elemental silicon (Si), titanium on a lattice site, charge -1, spin 1/2, about D2d symmetry, nucleus: Si with 4 Si at 2.36 Å, 6.66 Å from the atom with the most spin, mean of 8 alike
functional: r2SCAN on HSE06 geometries
remark: sensitive to the k-mesh; rough, as it's sensitive to the k-mesh; the isotropic part lacks core polarization
isotropic ²⁹Si hyperfine coupling a: -5.26 MHz
axial ²⁹Si hyperfine coupling b (A∥ = a + 2b): -0.08 MHz

alpha-quartz SiO2 (P3221), P on Si's site next to interstitial F, charge +1, spin 1/2, about C1 symmetry, nucleus: Si with 4 O at 1.59 to 1.68 Å, 1.68 Å from the atom with the most spin
functional: r2SCAN on HSE06 geometries
remark: HSE06, which gave the structure, may spread the hole too far; the isotropic part lacks core polarization
isotropic ²⁹Si hyperfine coupling a: 25.1 MHz
axial ²⁹Si hyperfine coupling b (A∥ = a + 2b): -0.83 MHz

4H-SiC (P63mc), vacancy of C, 4H polytype, charge +1, spin 1/2, on the quasi-cubic site of C, about Cs symmetry, nucleus: Si with 4 C at 1.88 to 1.90 Å, 3.03 Å from the atom with the most spin, mean of 2 alike
functional: r2SCAN on HSE06 geometries
remark: the isotropic part lacks core polarization
isotropic ²⁹Si hyperfine coupling a: -16.1 MHz
axial ²⁹Si hyperfine coupling b (A∥ = a + 2b): -1.76 MHz

beta-Si3N4 (P63/m), As on Si's site, charge -2, spin 1/2, about C1 symmetry, nucleus: Si with 4 N at 1.70 to 1.75 Å, 2.7 Å from the atom with the most spin
functional: DD-PBE0 on HSE06 geometries
remark: this charge is never the stable one; the isotropic part lacks core polarization
isotropic ²⁹Si hyperfine coupling a: -13.7 MHz
axial ²⁹Si hyperfine coupling b (A∥ = a + 2b): -1.38 MHz

zinc-blende SiGe (F-43m), Cu on Si's site, an ordered alloy, charge 0, spin 1/2, about Cs symmetry, nucleus: Si with 4 Ge at 2.39 to 2.41 Å, 6.04 Å from the atom with the most spin, mean of 2 alike
functional: DD-PBE0 on HSE06 geometries
remark: not the lowest state that a search found; not HSE06's ground state; probably depends on the cell's size; a mean over unlike nuclei or directions; sensitive to the k-mesh; rough, as it's sensitive to the k-mesh; the isotropic part lacks core polarization
isotropic ²⁹Si hyperfine coupling a: -8.78 MHz
axial ²⁹Si hyperfine coupling b (A∥ = a + 2b): -3.12 MHz

zinc monoxide (ZnO), vacancy-silicon pair (V$_{Zn}$–Si$_{Zn}$), charge +2, spin 1, about Cs symmetry, nucleus: Si with 4 O at 1.62 to 1.68 Å, part of the defect, 4.85 Å from the atom with the most spin
functional: r2SCAN on HSE06 geometries
remark: the isotropic part lacks core polarization
isotropic ²⁹Si hyperfine coupling a: 0.17 MHz
axial ²⁹Si hyperfine coupling b (A∥ = a + 2b): -0.08 MHz